With DD-r2SCAN, we obtain for F on O's site in HfO2 (space group Pca21) (on the O site with 3 Hf neighbours at a mean 2.10 Å, net spin 1 μB at charge 0 and 0 μB at charge -1, in a metastable form at charge 0) (remark: one charge is never the lowest (negative U); such barriers missed their lab check, and real ones can be far lower) a classical electron-capture energy barrier from the crossing of the configuration-coordinate curves, initial charge 0 of 0.00 eV and a ΔE_b for e⁻ capture (Marcus), initial charge state 0 of 0.01 eV.